Task: estimate the r²SCAN result for a regular Ge-Ge bond near the nitrogen-incorporated GeO2/Ge(001) interface (1.1 Å into the Ge from interface 2, total charge 0, reaction: among the atoms of Ge-Ge + H2O, a step that breaks Ge-Ge and O-H and forms Ge-H and Ge-H) (remark: one path at one site in one model; a more direct path may be much lower; not checked against measurements).
Answer: energy at the top of the minimum-energy path relative to the unreacted neutral site and isolated H2O 2.03 eV

Task: estimate the RPBE result for an intact Zn–O bond close to the interface between amorphous SiO2 and the amorphous InGaZnO4 beneath it (model 2) (0.1 Å into the amorphous SiO2 from interface 1, total charge 0, reaction: Zn-O + H2O → Zn-OH + H-O) (remark: one path at one site in one model; no saddle lies above both ends; not checked against measurements).
Answer: energy at the top of the minimum-energy path relative to the unreacted neutral site and isolated H2O 1.30 eV

Q: What does r²SCAN give for an O vacancy near the interface of Si4O5N2 on Si(001) (4.7 Å into the amorphous Si4O5N2 from interface 1, total charge 0, reaction: among the atoms of Si-Si + H2O, a step that breaks O-H and forms Si-H) (remark: one path at one site in one model; a more direct path may be much lower; may include a change elsewhere in the stack; not checked against measurements)?
A: The energy at the top of the minimum-energy path relative to the unreacted neutral site and isolated H2O is 0.13 eV.

Task: estimate the r²SCAN+rVV10 result for regular zinc-oxygen bond near the interface of amorphous HfO2 on amorphous InGaZn4O7 (0.2 Å into the amorphous HfO2 from interface 1, total charge 0, reaction: among the atoms of Zn-O + H2O, a step that breaks O-Hf and O-H and forms Ga-O, Zn-O, Zn-O, O-Hf and O-H) (remark: one path at one site in one model; a more direct path may be much lower; not checked against measurements).
Answer: energy at the top of the minimum-energy path relative to the unreacted neutral site and isolated H2O 0.16 eV

Task: estimate the HISS result for an O vacancy near the interface of orthorhombic Hf0.5Zr0.5O2(100) on amorphous SiO2 (5.0 Å into the amorphous SiO2 from interface 1, total charge 0, reaction: Si-Si + H2O → Si-OH + H-Si) (remark: one path at one site in one model; may include a change elsewhere in the stack; not checked against measurements).
Answer: energy at the top of the minimum-energy path relative to the unreacted neutral site and isolated H2O 1.30 eV

Task: estimate the RPBE result for a regular In-O bond near the amorphous Al2O3/bixbyite In2O3(001) interface (0.6 Å into the bixbyite In2O3 from interface 2, total charge 0, reaction: In-O + H2O → In-OH + H-O) (remark: one path at one site in one model; not checked against measurements).
Answer: energy at the top of the minimum-energy path relative to the unreacted neutral site and isolated H2O 2.25 eV and final-state energy on the reaction path, measured from the unreacted neutral site and isolated H2O 1.97 eV

Task: estimate the HSE06 result for a regular Hf-O bond near the interface of amorphous HfO2 on amorphous InGa3Zn2O8 (3.0 Å into the amorphous HfO2 from interface 1, total charge 0, reaction: Hf-O + H2O → Hf-OH + H-O) (remark: one path at one site in one model; a route with other bond changes is lower; an end point may not be fully relaxed; may include a change elsewhere in the stack; not checked against measurements).
Answer: energy at the top of the minimum-energy path relative to the unreacted neutral site and isolated H2O 1.33 eV